Task: estimate the B3LYP-D4/C-PCM with no outer waters result for aqueous [MoO3(H3SiO4)]⁻ (tetrahedral, singlet, ligand bound by 1 O, protonated at O ×3; ligand, in any protonation state: silicate).
Answer: bond length r(O-H) at the H bearing the most positive charge 0.969 angstrom, vibrational zero-point energy 146.2 kJ/mol and coordination number of the Mo center 4

Task: estimate the ωB97M-V/SMD//B3LYP-D4 result for the cleavage of the Zr-O bond in Zr(OH)3-OSi(OH)3 (a model cluster for Zr silicate) by aqueous H3PO4 (3 further explicit waters, etchant at 1 mol/L, a path on which the metal first binds the new group) (remark: this method missed its lab check; includes the metal's uptake of water; the metal may hold too few waters; forms with a further bridge, which can be much lower, were left out).
Answer: reactant-complex free energy at 25 °C, referenced to the free reactants -65.2 kJ/mol, relative Gibbs energy of TS1 (Zr-O formation, 25 °C, separated reactants taken as zero) -25.1 kJ/mol, G(first intermediate) − G(separated reactants) at 25 °C (intermediate with the bond intact and a new non-water group on the metal) -81.7 kJ/mol, free energy of intermediate 2, with the bond unbroken and a new non-aqua ligand on the metal centre, relative to the isolated reactants at 25 °C -45.0 kJ/mol, free energy of the third transition state (Zr-O bond breaking) with respect to the isolated reactants at 25 °C -30.7 kJ/mol and ΔG of the product complex vs. separated reactants (25 °C) -50.4 kJ/mol

Q: What does r2SCAN+rVV10 give for the band of the Si-O stretch of OH bonded to Hf and Si (mixed with the motion of the slab's own bonds; one mode per cell) at the reacting site before the step O-HfCl3* + H2S → O-HfCl2(SH)* + HCl (earlier: HfCl4 binds at O-H and loses Cl as HCl) on hydroxylated α-cristobalite SiO2(101) (single silanols, 4.9 OH/nm²) (1.6 nm² cell) (remark: such values missed their lab check in r2SCAN+rVV10; less sure, as it couples to atoms that were held)?
A: The harmonic vibrational frequency is 830 cm-1 and the harmonic frequency of the deuterated isotopologue (D replacing H) is 808 cm-1.

Task: estimate the r2SCAN-D4//PBE0-D3(BJ) result for the gas-phase reaction Zr(NMe2)4(PH3) → Zr(NMe2)4 + PH3 (remark: not checked against measurements).
Answer: BDE_298 16.1 kJ/mol

Q: What does PBEsol on r2SCAN geometries give for Zn migration by the vacancy mechanism in TaSi2 (P6222) (on Si's site, paired with a vacancy of Si) (remark: the same calculation in r2SCAN missed its lab check)?
A: The Q at fixed vacancy concentration is 0.87 eV.

Task: estimate the ωB97M(2)//PBE0-D3(BJ) result for the gas-phase reaction Al(N(CH3)2)2I → Al(N(CH3)2)(CH3N)I + CH3 (remark: not checked against measurements).
Answer: reaction enthalpy at 298 K 370.7 kJ/mol

Task: estimate the r2SCAN+rVV10//rev-vdW-DF2 result for the reaction Ir(acac)(CO)2(g) + 1/2 BH3(g) → Ir(s) + 1/2 BH2OC(CH3)(CHC(CH3)(O))(g) + 2 CHCOH(g) + 1/2 CO2(g) (acac: acetylacetonate) (remark: this method missed its lab check, putting depositions too far uphill).
Answer: ΔE_elec of reaction 4.26 eV, thermodynamic driving force as ΔG of reaction at 200 °C, each gas at 1 bar 2.96 eV, thermodynamic driving force as ΔG of reaction at 300 °C, each gas at 1 bar 2.71 eV and thermodynamic driving force as ΔG of reaction at 400 °C, each gas at 1 bar 2.46 eV

Q: What does r2SCAN+rVV10 give for HfO2 in the tetragonal P42/nmc phase with 12.5% indium and 12.5% tantalum substitution on the cation sublattice (stress-free, one quasi-random Hf24In4Ta4O64 cell) (remark: not checked against measurements; the tetragonal cell is distorted, and is tetragonal only on average)?
A: The shortest axis of the pseudocubic unit cell is 5.056 angstrom, the bpc (apc ≤ bpc ≤ cpc) is 5.058 angstrom and the longest pseudocubic lattice constant is 5.231 angstrom.

Task: estimate the r2SCAN-D4//ωB97X-D3(BJ) result for the gas-phase reaction RuCp2 + SiH(NH2)3 → RuHCp + Si(NH2)3(cyclo[CHCHCHCHCH]) (second reactant: a molecular model of a hydride on nitride; surface modeled: silicon nitride) (remark: not checked against measurements).
Answer: enthalpy of reaction at 298 K 339.3 kJ/mol

Task: estimate the ωB97M-V//ωB97X-D3(BJ) result for electron-impact cracking of IrF4 gas to IrF3⁺ + F + 2e⁻ (remark: not checked against measurements; includes a large, rough spin-orbit shift; a ground state's spin is unsure).
Answer: 0 K thermochemical limit for the reaction 14.60 eV

Task: estimate the B2GP-PLYP-D3(BJ)//ωB97X-D3(BJ) result for the gas-phase ion-pair formation e⁻ + GaMe3(OH2) → GaMe2(OH2)⁺ + CH3⁻ + e⁻ (remark: not checked against measurements).
Answer: 0 K thermochemical limit for the reaction 8.32 eV

Q: What does optB88-vdW//rev-vdW-DF2 give for the reaction cyclo[CH(SiCl2)CHCHCHCH]* → cyclo[CH(SiCl)CHCHCHCH]* + Cl* on Si-terminated tetragonal MoSi2(112) (remark: the same calculation in rev-vdW-DF2 missed its lab check; the surface itself rearranges)?
A: The activation barrier relative to the adsorbed reactant is 0.78 eV.

Task: estimate the PBE0-D3(BJ)//ωB97X-D3(BJ) result for an intermediate of the gas-phase ligand exchange Al(CH3)2Cl + Al(C2H5)3 → Al(C2H5)(CH3)2 + Al(C2H5)2Cl (singlet, with both the old and the new bonds) (remark: not checked against measurements).
Answer: enthalpy minus the summed enthalpies of the isolated reactants, all at 298 K -106.9 kJ/mol

Q: What does r2SCAN+rVV10 give for tetragonal (P42/nmc) ZrO2 with Y on 12.5% of the cation sites and Nb on 12.5% of the cation sites (stress-free, one quasi-random Zr24Y4Nb4O64 cell) (remark: this method missed its lab check)?
A: The mean static relative permittivity at constant strain is 35.6, the lowest principal low-frequency permittivity at constant strain, electronic plus ionic is 22.7, the intermediate principal low-frequency dielectric constant at constant strain, ionic plus electronic is 40.5 and the largest principal low-frequency dielectric constant, clamped (fixed strain) is 43.5.

Q: What does LAK + Boltzmann transport with a constant mean free path give for Y5Ge3 (#193) (r2SCAN structure) (remark: the same calculation in r2SCAN missed its lab check)?
A: The ordinary RH at 295 K (H ∥ a, low-field limit, negative if electron-like) is -10.7 ×10⁻¹⁰ m³/C, the ordinary Hall coefficient R0 in the low-field limit (T = 295 K, H ∥ c, negative for electrons) is -21.7 ×10⁻¹⁰ m³/C and the direction-averaged initial slope dρ_H/dB of the ordinary Hall resistivity at 295 K (negative if electron-like) is -14.4 ×10⁻¹⁰ m³/C.

Task: estimate the r2SCAN+rVV10 result for interstitial N at the coincidence interface of Pnma NiSi(010) with two sheets of graphene (one solute atom per 1.13 nm², matched at 4:21 surface cells, rotated by 12.6°, graphene strained by 2.4% and 1%) (remark: not checked against measurements; an idealized interface, with no sites tried inside the graphene).
Answer: free-surface segregation energy from an interstitial site in bulk NiSi (negative if bound) (solute on the graphene fracture surface) 2.43 eV

Task: estimate the r2SCAN-D4//ωB97X-D3(BJ) result for gaseous AlH2Et (name: ethyldihydridoaluminium) (remark: not checked against measurements).
Answer: electron affinity E(optimized neutral) − E(optimized anion) 0.40 eV and anion VDE 1.03 eV

Task: estimate the harmonic transition-state theory on optB88-vdW//rev-vdW-DF2 result for the TaN(10-11) surface reaction CH3CH2CH3* → CH3CH2CH2* + H* (ε phase, N-terminated slab) (remark: the same calculation in rev-vdW-DF2 missed its lab check on barriers).
Answer: log10 of the forward rate constant in s⁻¹ at 200 °C 9.0, log10 of the forward rate constant in s⁻¹ at 300 °C 9.7, log10 of the forward rate constant in s⁻¹ at 400 °C 10.1, log10 of the reverse reaction rate per site in s⁻¹ at unit coverages and 300 °C 2.0 and common logarithm of the reaction probability per molecule striking the surface from the gas at 300 °C -0.3

Task: estimate the DFT-PBEsol result for O at the Ru(0001)/TiN(111) coincidence interface with N-terminated TiN (one solute atom per 1.01 nm², matched at 16:13 surface cells, rotated by 13.9°, TiN strained by 0.3% and 0.3%) (remark: the same calculation in r2SCAN missed its lab check; an idealized interface, with no sites tried inside the TiN).
Answer: Δ(2γ_int) per solute atom in the Rice-Wang model, solute on the TiN fracture surface (negative = embrittling) 0.40 eV

Q: What does HSE06 on r2SCAN geometries give for an O atom (bonded to 3 In and 1 Zn; 3.56 Å from the defect) (the higher in coupling of 2 such) at interstitial H (charge -1; as H on metal; nearest metals In at 1.7 Å, Ga at 1.9 Å, Ga at 2.9 Å, In at 3.4 Å and In at 3.5 Å) in a-InGaZnO4 (remark: such values missed their lab check; a learned potential made the glass; usually not the lowest form at this charge)?
A: The electric quadrupole coupling constant C_Q of the O-17 nucleus is 3.23 MHz.

Task: estimate the transition-state theory on r2SCAN+rVV10 result for the reaction O-H* + Ru(dmpd)2 → O-Ru(dmpd)* + Hdmpd (Ru(dmpd)2 = bis(2,4-dimethylpentadienyl)ruthenium) on Mo native oxide, modeled as a-MoO3 with 4.1 OH/nm² (1.46 nm² cell, gas at 10 Pa) (remark: this method missed its lab check on sticking probabilities; a structure isn't fully relaxed; an upper limit; from a constrained structure, not a true saddle; includes a surface proton's move; its electronic state is in doubt; one patch of a glass that a learned potential made; with estimated vibrations).
Answer: lg(r_net / s⁻¹) per site, competing pathways excluded, T = 150 °C -6.4, lg(r_net / s⁻¹) per site, competing pathways excluded, T = 250 °C -5.5, lg(r_net / s⁻¹) per site, competing pathways excluded, T = 350 °C -5.4 and lg(r_net / s⁻¹) per site, competing pathways excluded, T = 450 °C -5.3

Task: estimate the HSE06//r2SCAN+rVV10 result for the reaction 1/2 H2(g) → H(surface) on initially clean Si(100)-p(2×2) with buckled dimers after adsorption of 5.1 H atoms per nm² (1.18 nm² cell) (remark: r2SCAN+rVV10 missed its lab check on metals).
Answer: average ΔE of reaction over the coverage range from zero to the present coverage -1.08 eV and coverage-averaged reaction energy, 3.4 nm⁻² → this coverage -1.09 eV

Q: What does DFT-r2SCAN give for a Si dangling bond (backed by two Si and one O) near the interface of HfO2 on Si(001) (0.6 Å into the Si from interface 2, the lower (001) face of Si against HfO2, total charge +1, reaction: Si-H → bare Si + H in a nearby bond) (remark: one path at one site in one model; the same calculation in HSE06 missed its lab check)?
A: The energy of the transition state relative to the neutral passivated site alone and a hole at the valence edge of Si is 2.39 eV and the energy of the final state relative to the neutral passivated site alone and a hole at the valence edge of Si is 1.87 eV.

Q: What does r2SCAN-D4//ωB97X-D3(BJ) give for the pre-reactive complex for HfI4 + SiH(OSiH3)3 → Hf(Si(OSiH3)3)I3 + HI (gas phase) (singlet; second reactant: a molecular model of a hydride; surface modeled: silica) (remark: not checked against measurements)?
A: The enthalpy minus the summed enthalpies of the isolated reactants, all at 298 K is -20.5 kJ/mol.